At the ωB97M-V//ωB97X-D3(BJ) level, the gas-phase dissociative ionization e⁻ + Si(vinyl)Cl3 → Si(vinyl)Cl2⁺ + Cl + 2 e⁻ (remark: not checked against measurements) shows a 0 K thermochemical limit for the reaction of 11.80 eV.